First-principles data

| compound | symmetry | case | theory | remark | substitution energy [eV] |
|---|---|---|---|---|---|
| Zn$_{3}$Mo$_{2}$O$_{9}$ | P2$_{1}$/m | germanium at the zinc position (GeZn) (site 2 of 3), on 1 of 6 sublattice sites | LDA | doubtful: it includes the strain energy of another functional's geometry | 1.66 |